{"compound": "MgO₆WZn₂", "space_group": "#146", "method": "PET-OMat-S (machine-learned potential)", "Hill-averaged shear modulus GH [GPa]": 69.42, "Hill-averaged Young's modulus [GPa]": 179.3, "second-order elastic constant C11 [GPa]": 258.0, "second-order elastic constant C12 [GPa]": 110.5, "second-order elastic constant C13 [GPa]": 83.28, "second-order elastic constant C33 [GPa]": 225.6}
{"compound": "LuZr2NbO8", "space_group": "I-4", "method": "GGA-PBEsol", "Hill-averaged shear modulus GH [GPa]": 38.22, "Hill-averaged Young's modulus [GPa]": 106.8, "second-order elastic constant C11 [GPa]": 345.2, "second-order elastic constant C12 [GPa]": 109.3, "second-order elastic constant C13 [GPa]": 88.04}
{"compound": "Br₅ClSn₂Sr", "space_group": "#8", "method": "GGA-PBEsol", "Hill-averaged shear modulus GH [GPa]": 7.37, "Hill-averaged Young's modulus [GPa]": 19.48, "Voigt-Reuss-Hill Poisson ratio ν_VRH": 0.321, "vL (polycrystal) [km s⁻¹]": 2.549, "polycrystalline transverse sound velocity [km s⁻¹]": 1.308}
{"compound": "AlIrOsTi", "space_group": "#216", "method": "GGA-PBEsol", "Hill-averaged shear modulus GH [GPa]": 149.6, "Hill-averaged Young's modulus [GPa]": 376.8, "second-order elastic constant C11 [GPa]": 456.6, "second-order elastic constant C12 [GPa]": 163.8, "second-order elastic constant C44 [GPa]": 151.7, "Voigt-Reuss-Hill Poisson ratio ν_VRH": 0.260}
{"compound": "CsSbSr", "space_group": "#129", "method": "GGA-PBEsol", "Hill-averaged shear modulus GH [GPa]": 7.41, "Hill-averaged Young's modulus [GPa]": 19.29, "second-order elastic constant C11 [GPa]": 30.68, "second-order elastic constant C12 [GPa]": 5.07, "second-order elastic constant C13 [GPa]": 11.78}
{"compound": "Ca2BiNbO6", "space_group": "R-3", "method": "MACE-MPA-0 (machine-learned potential)", "Hill-averaged shear modulus GH [GPa]": 55.24, "Hill-averaged Young's modulus [GPa]": 143.8, "second-order elastic constant C11 [GPa]": 225.1, "second-order elastic constant C12 [GPa]": 108.0, "second-order elastic constant C13 [GPa]": 71.49, "second-order elastic constant C33 [GPa]": 162.7}
{"compound": "Ag₂Ti", "space_group": "#191", "method": "PET-OMAD-S (machine-learned potential)", "Hill-averaged shear modulus GH [GPa]": 39.37, "Hill-averaged Young's modulus [GPa]": 106.3, "second-order elastic constant C11 [GPa]": 204.3, "second-order elastic constant C12 [GPa]": 122.1, "second-order elastic constant C13 [GPa]": 41.55, "second-order elastic constant C33 [GPa]": 250.0}
{"compound": "AsCuPd", "space_group": "#216", "method": "PET-OMat-S (machine-learned potential)", "Hill-averaged shear modulus GH [GPa]": 17.42, "Hill-averaged Young's modulus [GPa]": 49.50, "second-order elastic constant C11 [GPa]": 118.0, "second-order elastic constant C12 [GPa]": 97.28, "second-order elastic constant C44 [GPa]": 24.69, "Voigt-Reuss-Hill Poisson ratio ν_VRH": 0.421}
{"compound": "AlN₂Sc", "space_group": "#129", "method": "r2SCAN meta-GGA", "Hill-averaged shear modulus GH [GPa]": 176.2, "Hill-averaged Young's modulus [GPa]": 419.5, "second-order elastic constant C11 [GPa]": 465.6, "second-order elastic constant C12 [GPa]": 46.84, "second-order elastic constant C13 [GPa]": 143.6}
{"compound": "MoNb₂Ti", "space_group": "#216", "method": "PET-OMAD-S (machine-learned potential)", "Hill-averaged shear modulus GH [GPa]": 25.62, "Hill-averaged Young's modulus [GPa]": 72.82, "second-order elastic constant C11 [GPa]": 208.8, "second-order elastic constant C12 [GPa]": 126.8, "second-order elastic constant C44 [GPa]": 18.52, "Voigt-Reuss-Hill Poisson ratio ν_VRH": 0.421}
{"compound": "CuAu-ordered CuAlSe2", "space_group": "P-4m2", "method": "r2SCAN meta-GGA", "Hill-averaged shear modulus GH [GPa]": 31.85, "Hill-averaged Young's modulus [GPa]": 83.37, "second-order elastic constant C11 [GPa]": 129.2, "second-order elastic constant C12 [GPa]": 33.00, "second-order elastic constant C13 [GPa]": 57.88}
{"compound": "GaHf₂N", "space_group": "#160", "method": "MACE-MPA-0 (machine-learned potential)", "Hill-averaged shear modulus GH [GPa]": 76.74, "Hill-averaged Young's modulus [GPa]": 194.9, "second-order elastic constant C11 [GPa]": 229.9, "second-order elastic constant C12 [GPa]": 81.71, "second-order elastic constant C13 [GPa]": 101.6, "second-order elastic constant C33 [GPa]": 244.1}
{"compound": "CoInRh₂", "space_group": "#225", "method": "MACE-MPA-0 (machine-learned potential)", "Hill-averaged shear modulus GH [GPa]": 37.01, "Hill-averaged Young's modulus [GPa]": 103.7, "second-order elastic constant C11 [GPa]": 182.9, "second-order elastic constant C12 [GPa]": 171.1, "second-order elastic constant C44 [GPa]": 96.73, "Voigt-Reuss-Hill Poisson ratio ν_VRH": 0.401}
{"compound": "Au₃GaSr₂", "space_group": "#25", "method": "PET-OMAD-S (machine-learned potential)", "Hill-averaged shear modulus GH [GPa]": 20.04, "Hill-averaged Young's modulus [GPa]": 53.48, "Voigt-Reuss-Hill Poisson ratio ν_VRH": 0.334, "vL (polycrystal) [km s⁻¹]": 2.912, "polycrystalline transverse sound velocity [km s⁻¹]": 1.453, "Debye temperature from elastic constants [K]": 167.4}
{"compound": "AsIn₆PS₄", "space_group": "#12", "method": "PET-MAD-S 1.6 (machine-learned potential)", "Hill-averaged shear modulus GH [GPa]": 26.90, "Hill-averaged Young's modulus [GPa]": 70.31, "Voigt-Reuss-Hill Poisson ratio ν_VRH": 0.307, "vL (polycrystal) [km s⁻¹]": 4.085, "polycrystalline transverse sound velocity [km s⁻¹]": 2.155, "Debye temperature from elastic constants [K]": 255.8}
{"compound": "FeCo5Te6", "space_group": "R-3", "method": "PET-OMat-S (machine-learned potential)", "Hill-averaged shear modulus GH [GPa]": 50.64, "Hill-averaged Young's modulus [GPa]": 129.0, "Γ-point frequency of the computational cell's topmost phonon branch [cm⁻¹]": 219.4, "formation energy referenced to the P63/mmc phases of CoTe and FeTe [meV/atom]": 1.634, "Voigt-Reuss-Hill Poisson ratio ν_VRH": 0.273, "vL (polycrystal) [km s⁻¹]": 4.281}
{"compound": "Mo₂PtRh", "space_group": "#47", "method": "PET-OMat-S (machine-learned potential)", "Hill-averaged shear modulus GH [GPa]": 137.4, "Hill-averaged Young's modulus [GPa]": 350.3, "Voigt-Reuss-Hill Poisson ratio ν_VRH": 0.274, "vL (polycrystal) [km s⁻¹]": 5.719, "polycrystalline transverse sound velocity [km s⁻¹]": 3.190, "Debye temperature from elastic constants [K]": 428.2}
{"compound": "BaGa₂", "space_group": "#227", "method": "SevenNet-0 (machine-learned potential)", "Hill-averaged shear modulus GH [GPa]": 9.57, "Hill-averaged Young's modulus [GPa]": 26.23, "second-order elastic constant C11 [GPa]": 48.76, "second-order elastic constant C12 [GPa]": 26.01, "second-order elastic constant C44 [GPa]": 8.53, "Voigt-Reuss-Hill Poisson ratio ν_VRH": 0.370}
{"compound": "FLaSe", "space_group": "#166", "method": "PET-MAD-S 1.6 (machine-learned potential)", "Hill-averaged shear modulus GH [GPa]": 23.13, "Hill-averaged Young's modulus [GPa]": 59.20, "second-order elastic constant C11 [GPa]": 85.76, "second-order elastic constant C12 [GPa]": 22.97, "second-order elastic constant C13 [GPa]": 18.89, "second-order elastic constant C33 [GPa]": 112.0}
{"compound": "Ra3CaO4", "space_group": "Cmmm", "method": "optPBE-vdW", "Hill-averaged shear modulus GH [GPa]": 32.73, "Hill-averaged Young's modulus [GPa]": 84.53, "Voigt-Reuss-Hill Poisson ratio ν_VRH": 0.291, "vL (polycrystal) [km s⁻¹]": 3.838, "polycrystalline transverse sound velocity [km s⁻¹]": 2.083}
{"compound": "AgCdScY", "space_group": "#99", "method": "PET-MAD-S 1.6 (machine-learned potential)", "Hill-averaged shear modulus GH [GPa]": 30.98, "Hill-averaged Young's modulus [GPa]": 80.53, "second-order elastic constant C11 [GPa]": 90.38, "second-order elastic constant C12 [GPa]": 53.62, "second-order elastic constant C13 [GPa]": 53.98, "second-order elastic constant C33 [GPa]": 100.4}
{"compound": "RhClIBr", "space_group": "C2", "method": "MACE-MPA-0+D3(BJ) (machine-learned potential)", "Hill-averaged shear modulus GH [GPa]": 14.72, "Hill-averaged Young's modulus [GPa]": 36.92, "Γ-point frequency of the computational cell's topmost phonon branch [cm⁻¹]": 262.2, "formation energy referenced to the C2/m phases of RhClI₂ and RhClBr₂ [meV/atom]": 9.262, "Voigt-Reuss-Hill Poisson ratio ν_VRH": 0.254}
{"compound": "Fe₂Na₂OSe₂", "space_group": "#139", "method": "CHGNet 0.3.0 (machine-learned potential)", "Hill-averaged shear modulus GH [GPa]": 11.46, "Hill-averaged Young's modulus [GPa]": 31.98, "second-order elastic constant C11 [GPa]": 90.07, "second-order elastic constant C12 [GPa]": 62.71, "second-order elastic constant C13 [GPa]": 29.96, "second-order elastic constant C33 [GPa]": 59.17}
{"compound": "BiNa₂O₄Y", "space_group": "#10", "method": "SevenNet-l3i5 (machine-learned potential)", "Hill-averaged shear modulus GH [GPa]": 40.01, "Hill-averaged Young's modulus [GPa]": 101.7, "Voigt-Reuss-Hill Poisson ratio ν_VRH": 0.271, "vL (polycrystal) [km s⁻¹]": 4.733, "polycrystalline transverse sound velocity [km s⁻¹]": 2.652, "Debye temperature from elastic constants [K]": 357.3}